Simulation summary

amorphous In-Zn-O with In:Zn = 1:5, O atom (bonded to 2 In and 2 Zn; 2.67 Å from the defect) at an O vacancy holding one H (charge -1; as H on metal; the missing O was bonded to 1 In and 3 Zn; nearest metals Zn at 1.7 Å, Zn at 1.9 Å, In at 2.1 Å, Zn at 2.6 Å and Zn at 2.9 Å) by LAK on r2SCAN geometries (remark: such values missed their lab check; a learned potential made the glass; it may ionize in a larger cell; metals trap two of the electrons, and in HSE06 such forms are almost never as stable as charge +1) -> ¹⁷O quadrupolar coupling constant C_Q 3.13 MHz
amorphous In-Ga-Zn oxide (In:Ga:Zn = 1:3:2), O atom (bonded to 2 In and 1 Ga; 2.67 Å from the defect) at an O vacancy (charge +2; the missing O was bonded to 2 In and 1 Ga; nearest metals In at 2.2 Å, Ga at 2.8 Å, In at 3.0 Å, Zn at 3.2 Å and Ga at 3.3 Å) by LAK on r2SCAN geometries (remark: such values missed their lab check; a learned potential made the glass; the sign means little, as η is near 1) -> ¹⁷O quadrupolar coupling constant C_Q -2.35 MHz
amorphous In-Ga-Zn oxide (In:Ga:Zn = 4:1:1), O atom (bonded to 1 In, 1 Ga and 2 Zn; 3.27 Å from the defect) at an O vacancy (charge 0; the missing O was bonded to 3 In; nearest metals In at 1.7 Å, In at 2.1 Å, In at 2.5 Å, In at 3.1 Å and In at 3.1 Å) by LAK on r2SCAN geometries (remark: such values missed their lab check; a learned potential made the glass; it may ionize in a larger cell) -> ¹⁷O quadrupolar coupling constant C_Q 2.01 MHz
amorphous In-Ga-Zn oxide (In:Ga:Zn = 1:1:2), O atom (bonded to 2 In and 1 Ga; 3.21 Å from the defect) at an O vacancy with one H 4.3 Å away (charge -1; as H on metal; the missing O was bonded to 2 In and 2 Zn; the metals nearest to the vacant site are In at 1.7 Å, Zn at 1.9 Å, Zn at 2.0 Å, Zn at 2.6 Å and Zn at 3.3 Å) by LAK on r2SCAN geometries (remark: such values missed their lab check; a learned potential made the glass; it may ionize in a larger cell; metals trap two of the electrons, and in HSE06 such forms are almost never as stable as charge +1; includes a lasting rearrangement of the glass) -> ¹⁷O quadrupolar coupling constant C_Q 2.94 MHz
amorphous mixed oxide of indium, gallium and zinc in the atomic proportions 3:2:1, O atom (bonded to 2 In and 1 Ga; 3.03 Å from the defect) at an O vacancy (charge +2; the missing O was bonded to 4 In; nearest metals In at 2.4 Å, In at 2.4 Å, In at 2.6 Å, In at 2.7 Å and Ga at 3.3 Å) by HSE06 on r2SCAN geometries (remark: such values missed their lab check; a learned potential made the glass; includes a lasting rearrangement of the glass) -> ¹⁷O quadrupolar coupling constant C_Q 5.36 MHz
amorphous In-Ga-O with In:Ga = 1:1, O atom (bonded to 3 In and 1 Ga; 2.76 Å from the defect) at an O vacancy holding one H (charge +1; as H on metal; the missing O was bonded to 2 In and 2 Ga; nearest metals Ga at 1.6 Å, In at 2.2 Å, In at 2.3 Å, Ga at 2.6 Å and Ga at 3.6 Å) by r2SCAN meta-GGA (remark: such values missed their lab check; a learned potential made the glass) -> ¹⁷O quadrupolar coupling constant C_Q -1.77 MHz, quadrupolar asymmetry parameter η_Q 0.67
amorphous Ga-Zn-O with Ga:Zn = 1:1, O atom (bonded to 2 Ga and 1 Zn at 1.86 to 1.97 Å), pristine, quenched model 8 by r2SCAN with semicore states (remark: such values missed their lab check; a learned potential made the glass) -> ¹⁷O quadrupolar coupling constant C_Q 5.38 MHz
amorphous mixed oxide of indium, gallium and zinc in the atomic proportions 3:1:1, O atom (bonded to 3 In and 1 Zn; 2.73 Å from the defect) at interstitial H (charge -1; as H on metal; nearest metals In at 1.8 Å, In at 2.3 Å, In at 2.7 Å, In at 3.0 Å and Ga at 3.2 Å) by r2SCAN meta-GGA (remark: such values missed their lab check; a learned potential made the glass; usually not the lowest form at this charge) -> ¹⁷O quadrupolar coupling constant C_Q 2.89 MHz, quadrupolar asymmetry parameter η_Q 0.26
amorphous In-Ga oxide (In:Ga = 2:1), O atom (bonded to 4 In at 2.06 to 2.42 Å), defect-free, quenched sample 8 by LAK on r2SCAN geometries (remark: such values missed their lab check; a learned potential made the glass; the sign means little, as η is near 1) -> ¹⁷O quadrupolar coupling constant C_Q 2.07 MHz
amorphous In-Zn-O with In:Zn = 2:1, O atom (bonded to 2 In and 2 Zn; 3.50 Å from the defect) at an O vacancy (charge +2; the missing O was bonded to 2 In and 1 Zn; nearest metals In at 2.4 Å, Zn at 2.6 Å, In at 2.8 Å, In at 3.0 Å and In at 3.1 Å) by LAK on r2SCAN geometries (remark: such values missed their lab check; a learned potential made the glass) -> ¹⁷O quadrupolar coupling constant C_Q 2.14 MHz
amorphous In-Ga-O with In:Ga = 1:2, O atom (bonded to 1 In and 2 Ga; 3.08 Å from the defect) at an O vacancy holding one H (charge +1; as H on metal; the missing O was bonded to 2 Ga; nearest metals Ga at 1.8 Å, Ga at 2.0 Å, Ga at 2.7 Å, In at 3.3 Å and In at 3.6 Å) by HSE06 on r2SCAN geometries (remark: such values missed their lab check; a learned potential made the glass) -> ¹⁷O quadrupolar coupling constant C_Q 5.55 MHz
amorphous Ga-Zn-O with Ga:Zn = 5:1, O atom (bonded to 2 Ga and 1 Zn; 2.97 Å from the defect) at interstitial H (charge -1; as H on metal; nearest metals Ga at 1.6 Å, Ga at 2.1 Å, Ga at 2.5 Å, Ga at 3.0 Å and Ga at 3.7 Å) by HSE06 on r2SCAN geometries (remark: such values missed their lab check; a learned potential made the glass; usually not the lowest form at this charge; includes a lasting rearrangement of the glass) -> ¹⁷O quadrupolar coupling constant C_Q 5.16 MHz